Calculated properties

1. InGaZnO₄ (amorphous, quench rate = 3 K/ps), O atom (neighbours Ga at 1.88 Å (which has 3 O), Ga at 1.89 Å (4 O), In at 2.16 Å (5 O); 2.55 Å from the defect) at interstitial H (charge -1; as H on metal; nearest metals Ga at 1.6 Å, In at 2.1 Å, Zn at 2.6 Å, Zn at 3.2 Å and Zn at 3.3 Å): LAK on r2SCAN geometries (remark: such values missed their lab check; a learned potential made the glass; usually not the lowest form at this charge; includes a lasting rearrangement of the glass) electric quadrupole coupling constant C_Q of the O-17 nucleus 4.81 MHz, quadrupolar asymmetry 0.60